DFT results

hexagonal niobium diboride in P6/mmm, No. 191, Ag-on-Nb substitution (AgNb) by PBEsol on r2SCAN geometries (remark: not checked against measurements) → Ag impurity formation energy, referenced to bulk Ag and bulk Nb 4.45 eV
an In vacancy near the interface of Al2O3 on cation-terminated In0.5Ga0.5As(001), 3.3 Å into the In0.5Ga0.5As from interface 2, the lower cation-terminated (001) face of In0.5Ga0.5As against Al2O3, at a site bonded to 4 As by HSE06 hybrid DFT (remark: one site in one model; the defect moves or rebonds away from this site) → M<sub>tot</sub> (spin) for charge state +1 0.00 Bohr magnetons, smallest As-As interatomic distance across the vacant site (charge state +1) 2.45 angstrom
a-Si<sub>3</sub>N<sub>4</sub> (NH<sub>2</sub> areal density = 4.3 nm⁻², NH areal density = 4.3 nm⁻²), etch step (*N)SiF3 + HF(g) → *NH + SiF4(g) (HF breaking the last Si-N back bond, with a neighbouring group of the surface as the proton's relay; once the site has reacted with 2 HF), four-coordinate Si site, Si-F = 1.57/1.58/1.59 Å and Si-N = 1.68 Å in the initial state, 1.68 Å bond dissociates, 1.16 nm² periodic cell by r2SCAN+rVV10 (remark: one patch of a glass that a learned potential made; one site of one small amorphous model; the reference surface relaxed to a lower form; the surface is metastable, as it has a lower form) → ΔE<sub>ZPE</sub>, adsorbed reactant to TS -0.01 eV, vibrational zero-point correction to the saddle-point energy relative to the infinitely separated reactants 0.05 eV, zero-point energy correction to the adsorption energy prior to reaction 0.06 eV
α-cristobalite SiO2(101) with 4.9 single silanols per nm², reaction O-AlMeCl* + O3 → O-AlCl(OOOMe)* (oxidant's insertion; following O-H* + AlMe2Cl → O-AlMeCl* + CH4; the grafted Al is bonded to one O and one OH of the surface), 1.63 nm² cell by HSE06-D3(BJ)//r2SCAN+rVV10 (remark: not checked against measurements) → pre-reaction adsorption energy, negative when bound -0.21 eV, ΔE<sub>rxn</sub> from the separated reactants to the product -3.45 eV
Ce-doped Zn<sub>2</sub>SnO<sub>4</sub> (P<sub>4122</sub>), 12.5% Ce_Zn, 3.1×10²¹ cm⁻³, periodically repeated neutral dopants, site with 4 O neighbors, r2SCAN lattice constants of the pristine host, no SOC by LAK on r2SCAN geometries (remark: not checked against measurements) → net magnetic moment per dopant 1.04 Bohr magnetons, magnetic moment of the cerium atom 1.01 Bohr magnetons, magnetic moment on the atoms neighboring Ce -0.03 Bohr magnetons
orthorhombic hafnium dioxide in Pca2<sub>1</sub>, No. 29, Ta-Zr pair (TaHf–ZrHf), charge state 0, total spin 1/2, approximate point group C1 by HSE06 hybrid DFT (remark: the electron may be partly the host's own) → integrated spin density summed over all Hf sites 0.05 electrons, integrated spin density summed over all O sites 0.23 electrons, integrated spin density summed over all Ta sites 0.70 electrons, integrated spin density summed over all Zr sites 0.02 electrons
GeSe<sub>2</sub> (amorphous), one HF molecule, guest stationary in the most stable position of one cell, its centre 2.86 Å from the nearest atom of the empty glass, nearest guest–host pair H–Se at 2.14 Å by r2SCAN+rVV10 (remark: a learned potential made the glass) → highest harmonic frequency of the guest (host atoms fixed) 3080 cm^-1, ω<sub>harm</sub> of the guest (2nd highest mode, fixed host) 710 cm^-1, 3rd highest harmonic vibrational wavenumber of the guest in the rigid glass 640 cm^-1, 4th largest harmonic wavenumber of the guest species with the host immobilized 210 cm^-1, 5th largest harmonic wavenumber of the guest species with the host immobilized 130 cm^-1, 6th largest harmonic wavenumber of the guest species with the host immobilized 70 cm^-1
interstitial H in amorphous SnO2, mean over samples by HSE06 hybrid DFT (remark: a learned potential made the glass; the activation energy is too high, to judge by measurements on In-Ga-Zn oxides) → effective long-range hopping barrier with the deepest site as energy zero, charge +1 1.32 eV
cation-codoped polar orthorhombic ZrO<sub>2</sub> containing Sr (3.12% of cation sites) and Nb (6.25% of cation sites), no applied stress, one quasirandom Zr<sub>29</sub>Nb<sub>2</sub>SrO<sub>64</sub> supercell, lowest-energy route found for polarity inversion of 32 f.u., path unconstrained by r2SCAN+rVV10 (remark: not checked against measurements) → barrier height for polarization switching 29.0 meV per formula unit
gas-phase reaction MnCp(CO)2(NCMe) → MnCp(CO)(NCMe) + CO, NCMe: acetonitrile by a collision-limit estimate on PBE0-D3(BJ) (remark: not checked against measurements) → log10 of an upper bound on the high-pressure rate constant in s⁻¹ at 200 °C 1.8
amorphous Ti<sub>45</sub>B<sub>30</sub>N<sub>25</sub> (a-Ti<sub>45</sub>B<sub>30</sub>N<sub>25</sub>), formed by rapid cooling of the melt by r2SCAN on PBEsol geometries (remark: some light atoms bonded to each other; a learned potential made the glass) → approximate relative weight of Ti states in the projected DOS at E<sub>F</sub> 89 %, approximate relative weight of B states in the projected DOS at E<sub>F</sub> 6 %, approximate relative weight of N states in the projected DOS at E<sub>F</sub> 5 %
amorphous indium gallium zinc oxide with an atomic ratio of In:Ga:Zn = 1:4:1, Zn atom (with a share of the trapped electrons; neighbours O at 2.02, 2.04 and 2.04 Å; nearest metal In at 2.57 Å; 2.3 Å from the defect) at interstitial H (charge -1; as a hydroxyl; nearest metals Zn at 2.3 Å, Ga at 2.3 Å, In at 2.5 Å, Ga at 2.8 Å and Ga at 3.0 Å) by HSE06 ΔSCF on r2SCAN geometries (remark: not checked against measurements; a learned potential made the glass; metals trap two of the electrons, and in HSE06 such forms are almost never as stable as charge +1; without the cell's charged background, about 0.2 eV higher per unit of positive charge) → Zn 2p core-level shift (CLS) from the mean Zn binding energy in the pristine film 0.02 eV
parallel bilayer of CdI2-type ZnBr2 on SnSe2 sliding from AbC AbC to AbC BcA stacking, bottom-up stacking notation, uppercase anions, strained into a commensurate 1×1 cell by r2SCAN+rVV10 (remark: not checked against measurements; rough, as the fitted sliding curve is poor) → sliding activation energy out of AbC AbC stacking 14.58 meV per unit cell, area-normalized sliding barrier from AbC AbC stacking 1.179 meV/Å^2, sliding barrier starting from the AbC BcA stacking configuration 10.11 meV per unit cell
tetragonal (P42/nmc) HfO<sub>2</sub> supercell with 12.5 La atoms per 100 cation sites and 3.12 compensating vacancies per 100 O sites, with the dopants filling consecutive cation planes stacked along [001] of the polar phase, Hf<sub>28</sub>La<sub>4</sub>O<sub>62</sub> supercell, zero stress by DFT-LDA (remark: the same calculation in r2SCAN+rVV10 missed its lab check; the tetragonal cell is distorted, and is tetragonal only on average; the cell is held, and may deform if free) → average clamped static dielectric constant 27.5, lowest eigenvalue of the clamped static dielectric tensor 25.2, median principal value of the static relative permittivity tensor, constant strain 27.1, maximum principal static dielectric constant, strain-clamped 30.2
the reaction Co(iPr-amd)2* → Co(iPr-amd)* + iPr-amd* on Si-terminated CoSi2(111) precovered with 6.1 Co per nm², 1.49 nm² cell, iPr-amd: N,N'-diisopropylacetamidinate by rev-vdW-DF2 (remark: this method missed its lab check on clean surfaces' barriers; the program warned about an electronic state; DFT didn't follow the whole path) → activation energy (E<sub>a</sub>) relative to the adsorbed reactant state 0.44 eV
the reaction WCl6* → WCl5* + Cl* on Si-terminated tetragonal WSi2(112) precovered with 3.2 N(CH3)2 per nm², 1.24 nm² cell by r2SCAN+rVV10//rev-vdW-DF2 (remark: the same calculation in rev-vdW-DF2 missed its lab check on clean surfaces' barriers; it may split as it lands) → activation energy (E<sub>a</sub>) relative to the adsorbed reactant state 0.05 eV